DFT results

* Ni₂In₃ (P-3m1): r2SCAN meta-GGA per-atom electron population of the occupied Ni(3d) states 8.9, barycentre of the filled part of the Ni 3d band referenced to the Fermi energy -1.79 eV, per-atom electron population of the occupied In(5s) states 1.1, barycentre of the filled part of the In 5s band referenced to the Fermi energy -6.19 eV, per-atom electron population of the occupied In(5p) states 2.2, barycentre of the filled part of the In 5p band referenced to the Fermi energy -3.67 eV
* C₅H₂AgN₅ (Pna2₁): r2SCAN+rVV10 E above hull 279 meV per atom, cohesive energy 5.23 eV/atom, calculated density 2.81 g/cm³
* CaBiCuS₃ (P2₁/m): r2SCAN meta-GGA per-atom electron population of the occupied Bi(6s) states 2.0, DOS-weighted average of E − E_VBM over occupied Bi 6s states -10.81 eV, per-atom electron population of the occupied Bi(6p) states 2.1, per-atom electron population of the occupied Cu(3d) states 9.8, DOS-weighted average of E − E_VBM over occupied Cu 3d states -2.06 eV, per-atom electron population of the occupied S(3p) states 5.0
* Ba₃Sr₄O₇ (Immm): r2SCAN meta-GGA dE_g/dP -21.5 meV/GPa, computed band-gap deformation potential dE_g/d ln V 1.78 eV, computed rate of change of the minimum vertical gap with the natural logarithm of volume 1.95 eV, bulk modulus B 82.5 GPa
* K3SbBr6 (P21/c): r2SCAN+rVV10 electron band mass 2.00 m₀
* C16H14O2S (P-1): r2SCAN+rVV10 average C Bader charge 0.05 e, average H Bader charge 0.10 e, average O Bader charge -1.21 e, average S Bader charge 0.13 e
* NbBe₁₂ (I4/mmm): r2SCAN meta-GGA density of states at the Fermi energy 0.19 per eV per atom
* C₁₁H₆ClN₄O₃Re (P-1): r2SCAN+rVV10 average Bader volume per Re atom 13.8 Å^3, average Bader volume per C atom 9.5 Å^3, average Bader volume per O atom 19.0 Å^3, average Bader volume per N atom 13.9 Å^3, average Bader volume per H atom 5.7 Å^3, average Bader volume per Cl atom 33.3 Å^3